Simulation summary

(100)-oriented ordered Zr0.5Ti0.5Si2 surface [Pmma, orthorhombic], 5.4 Å thick layer
functional: r2SCAN+D3(BJ)
remark: doubtful
density of states within about 0.2 eV of the Fermi level: 0.535 states/eV per atom

Ca2Bi2TeSe3Br2 [Cm, monoclinic]
functional: PET-OMat-S+D3(BJ) (machine-learned potential)
bulk modulus: 28 GPa